First-principles data

* ordered IrAl0.5In0.5O4 (#2): revTPSS (remark: doubtful: it includes the strain energy of another functional's geometry) formation energy from the elements -1.28 eV per atom
* rock-salt thorium nitride: PET-OMat-S (machine-learned potential) formation energy from the elements -1.63 eV per atom; vs experiment: formation enthalpy -389 kJ/mol (NaCl type)
* ordered BaSrSi0.75Ge0.25 (#215): r2SCAN-L (remark: doubtful: it includes the strain energy of another functional's geometry) formation energy from the elements -0.44 eV per atom
* ScY5AsS5 (#1): r2SCAN formation energy from the elements -2.20 eV per atom
* ordered Ta0.5Nb1.5NiSi2 (#8): LDA (remark: doubtful: it includes the strain energy of another functional's geometry) formation energy from the elements -0.76 eV per atom
* Sr4Pt2Cd6Al5Ga3 (Fmm2): HSE06 formation energy from the elements -0.39 eV per atom
* Cs2CdGeS4 (I-4): PBEsol formation energy from the elements -0.88 eV per atom
* intermetallic CaPtGa2 (#63): PBEsol formation energy from the elements -0.80 eV per atom
* ordered Ga0.6Al0.4P0.8Sb0.2 (#160): LDA (remark: doubtful: it includes the strain energy of another functional's geometry) formation energy from the elements -0.40 eV per atom
* V2Co5Ni (I4/mmm): r2SCAN (remark: doubtful) formation energy from the elements -0.09 eV per atom
* intermetallic PtCuGa4 (#123): HSE06 (remark: doubtful: it includes the strain energy of another functional's geometry) formation energy from the elements -0.39 eV per atom
* In2Ga6As6BiP (#6): WC (remark: doubtful: it includes the strain energy of another functional's geometry) formation energy from the elements -0.20 eV per atom
* TiHfMg2P3N (#12): r2SCAN formation energy from the elements -0.89 eV per atom
* intermetallic Fe2Pt2Ni5 (#12): r2SCAN+rVV10 (remark: doubtful: it includes the strain energy of another functional's geometry) formation energy from the elements -0.08 eV per atom
* RuPbTeO6 (#149): r2SCAN (remark: doubtful: it includes the strain energy of another functional's geometry) formation energy from the elements -1.24 eV per atom
* AuTi4AsN2 (#187): r2SCAN formation energy from the elements -1.32 eV per atom